First-principles data

- W3MoS4Te4 (space group Pm), uniaxial strain ε = +1% along [010]: PBEsol electronic DOS in a window of about ±0.4 eV centered on the Fermi energy 0.321 states/eV per atom
- MgBi2SnO6 (space group Cm), P = 5 GPa: PBE volume per atom 13.6 Å³ per atom